Calculated properties

GaMnBiO5 in P-1 by r²SCAN+U => mass density 7.33 g/cm3, energy relative to the most stable decomposition products 42 meV per atom
rhombohedral Sb2Se3 by r²SCAN+rVV10 => mass density 5.86 g/cm3, energy relative to the most stable decomposition products 16 meV per atom, cohesion energy 2.99 eV/atom; vs experiment: Sb2Se3 (Pnma): cohesive energy = 2.82 eV per atom (heats of formation); Sb2Se3 (orthorhombic, Pnma): density = 5.81 g/cm³
ordered Cs0.5Li0.5BeI2Cl in P1 by r²SCAN+rVV10 => mass density 3.76 g/cm3, energy relative to the most stable decomposition products 32 meV per atom, cohesion energy 3.19 eV/atom
ordered Mg0.5Hg0.5Sb in P21/c by r2SCAN => mass density 6.71 g/cm3, energy relative to the most stable decomposition products 76 meV per atom, cohesion energy 1.96 eV/atom
TiLaN2 in P4/nmm by LDA => mass density 6.53 g/cm3, energy relative to the most stable decomposition products 65 meV per atom, total DOS at the Fermi energy 0.33 per eV per atom
Mo4Te5Se3 in Cm by r²SCAN+rVV10 => mass density 7.22 g/cm3, energy relative to the most stable decomposition products 18 meV per atom, cohesion energy 4.18 eV/atom
InGa3As4 in P-43m by r²SCAN+rVV10 => mass density 5.43 g/cm3, energy relative to the most stable decomposition products 20 meV per atom, cohesion energy 3.40 eV/atom
rocksalt SiC in Fm-3m by r2SCAN => mass density 4.07 g/cm3, energy relative to the most stable decomposition products 836 meV per atom, cohesion energy 5.60 eV/atom, total DOS at the Fermi energy 0.13 per eV per atom; vs experiment: SiC (4-layer polytype, P63mc): density = 3.21 g/cm³ (ceramic, sintered, mixed 4H/6H, powder with 0.6 wt% O); SiC (phase not stated): cohesive energy = 283 kcal/mol (heat of vaporization)
TiCuNa2O4 in P-1 by r²SCAN+U => mass density 4.32 g/cm3, energy relative to the most stable decomposition products 29 meV per atom
BeZnCuAg3Si2Se7S in P1 by r2SCAN => mass density 5.18 g/cm3, energy relative to the most stable decomposition products 42 meV per atom, cohesion energy 3.47 eV/atom
SnO4Se in Pc by r²SCAN+rVV10 => mass density 5.75 g/cm3, cohesion energy 4.13 eV/atom
K5InSe4 in Pbca by r²SCAN+rVV10 => mass density 3.01 g/cm3, energy relative to the most stable decomposition products 44 meV per atom, cohesion energy 3.04 eV/atom
Be2GaC in P-3m1 by r2SCAN => mass density 4.14 g/cm3, energy relative to the most stable decomposition products 219 meV per atom, cohesion energy 4.51 eV/atom, total DOS at the Fermi energy 0.15 per eV per atom
rocksalt YSb in Fm-3m by r²SCAN+rVV10 => mass density 5.92 g/cm3, cohesion energy 4.97 eV/atom, total DOS at the Fermi energy 0.111 per eV per atom; vs experiment: density = 5.97 g/cm³ (cubic), cohesive energy = 911 kJ/mol (heats of formation)
LiGe in Cmcm by r2SCAN => mass density 3.62 g/cm3, cohesion energy 2.99 eV/atom, total DOS at the Fermi energy 0.217 per eV per atom; vs experiment: LiGe (I41/a): density = 3.75 g/cm³
MnBi2O4 in Imm2 by r²SCAN+U => mass density 8.48 g/cm3, energy relative to the most stable decomposition products 183 meV per atom